Simulation summary

At the DFT (r2SCAN) level, Y2Pd3AlGe4 (space group P-4m2, no. 115) shows a principal EFG component V_zz at the Y site of 5.08 ×10²¹ V/m², an EFG asymmetry (Y) of 0.07, a principal EFG component V_zz at the Al site of -0.80 ×10²¹ V/m², an EFG asymmetry (Al) of 0.00, an Al quadrupolar coupling constant C_Q (absolute value) of 2.85 MHz and a highest Al NQR frequency of 0.855 MHz.